Calculated properties

r2SCAN meta-GGA predicts that Sr2NiZn2As3 (P63/mmc) has a plasma frequency of 2.40 eV, a rms Fermi velocity of 3.83 ×10⁵ m/s, a resistivity times mean free path of 39.8 ×10⁻¹⁶ Ω m², a lowest plasma frequency of 0.17 eV, a highest plasma frequency of 2.94 eV and a resistivity times mean free path along best axis of 26.6 ×10⁻¹⁶ Ω m².
r2SCAN meta-GGA gives Mg2AgAu (Fm-3m) a plasma frequency of 8.37 eV, a rms Fermi velocity of 13.6 ×10⁵ m/s and a resistivity times mean free path of 9.64 ×10⁻¹⁶ Ω m².
r2SCAN meta-GGA gives PtCrTiO6 (P42nm) a plasma frequency of 0.22 eV, a rms Fermi velocity of 1.13 ×10⁵ m/s, a lowest plasma frequency of 0.16 eV, a highest plasma frequency of 0.24 eV and a spin polarisation of current of 100 %.
r2SCAN meta-GGA predicts that Ti6Bi2N (P-3m1, No. 164) has a plasma frequency of 2.19 eV, a rms Fermi velocity of 1.89 ×10⁵ m/s, a resistivity times mean free path of 20.3 ×10⁻¹⁶ Ω m², a lowest plasma frequency of 2.05 eV, a highest plasma frequency of 2.44 eV and a resistivity times mean free path along best axis of 17.2 ×10⁻¹⁶ Ω m².